Computed values

amorphous HfO2 with 6.7×10¹⁴ OH/cm², inhibitor layer of 1-octanethiol (bound by OctSH + OH* → C8H17S* + H2O), 1.19 nm² cell; ωB97M-V//r2SCAN+rVV10 (remark: r2SCAN+rVV10 missed its lab check on layers' densities and losses; one patch of a glass that a learned potential made); coverage-dependent reaction energy per added molecule (0 to 0.8 molecules per nm²): -0.67 eV
bare (100) face of TiN, H2 adsorbed on a full inhibitor layer of ethanethiol (bound by EtSH → C2H5S* + ½ H2; 5.0 per nm²), 1.78 nm² cell; r2SCAN+rVV10; shortest adsorbate–surface H–Ti distance (H of the adsorbate, Ti of the surface): 2.09 angstrom; greatest lengthening of any hydrogen–hydrogen bond in the molecule upon adsorption: 4 %; adsorbate net charge from Bader analysis: -0.02 e
pristine W(110), reaction Hf(MeCp)2Me2 → C14H19Hf* + H* (by C-H scission; Hf(MeCp)2Me2 = dimethylbis(methylcyclopentadienyl)hafnium) at a full inhibitor layer of butanethiol (bound by BuSH → C4H9S* + ½ H2; 6.1 per nm²), less one molecule per cell,, 1.48 nm² cell; r2SCAN+rVV10 (remark: not checked against measurements; the reference layer relaxed to a lower form); ETS relative to the separated reactants: 1.72 eV; activation barrier relative to the adsorbed state: 2.38 eV; change in transition-state energy on inhibition, inhibited minus uninhibited, most favourable site on each surface: 4.32 eV
pristine Cu(111), reaction [C5H7O2]* + Ru(PhEt)(Et-chd) → [C5H7O2]Ru(PhEt)* + Et-chd (Ru(PhEt)(Et-chd) = (1-ethyl-1,4-cyclohexadiene)(ethylbenzene)ruthenium) at a full inhibitor layer of acetylacetone (enol) (bound by Hacac → C5H7O2* + ½ H2; 2.7 per nm²), 1.48 nm² cell; r2SCAN+rVV10 (remark: not checked against measurements); ΔE, separated reactants → separated products: -0.04 eV
amorphous SiO2 with 4.1×10¹⁴ OH/cm², dicobalt hexacarbonyl tert-butylacetylene adsorbed on a full inhibitor layer of (dimethylamino)trimethylsilane (bound by SiMe3(NMe2) + H* → SiC3H9* + C2H7N; 2.8 per nm²), less one molecule per cell,, 1.45 nm² cell; r2SCAN+rVV10 (remark: not checked against measurements; one patch of a glass that a learned potential made; the slab has a lower form); molecular ΔE_ads (negative for binding): -0.85 eV
pristine Ru(0001), reaction Ru(tmm)(CO)3 → C7H5O3Ru* + H* (by C-H scission; Ru(tmm)(CO)3 = tricarbonyl(trimethylenemethane)ruthenium) at a full inhibitor layer of hexafluoroacetylacetone (enol) (bound by Hhfac → C5HO2F6* + ½ H2; 2.5 per nm²), 1.57 nm² cell, gas at 10 Pa; transition-state theory on optB88-vdW//r2SCAN+rVV10 (remark: not checked against measurements; assumes that the H is carried off; the inhibitors move aside, over an unknown barrier; with estimated vibrations); log10 of the net rate per site in s⁻¹ at 150 °C, ignoring competing reactions: -12.9; log10 of the net rate per site in s⁻¹ at 250 °C, ignoring competing reactions: -10.7; log10 of the net rate per site in s⁻¹ at 350 °C, ignoring competing reactions: -9.1